Simulation summary

gamma′-tetracobalt nitride by GAM -> magnetization M 1.38 μB per atom
CrRh2Sn (Fm-3m) by PBEsol+SOC -> magnetization M 0.96 μB per atom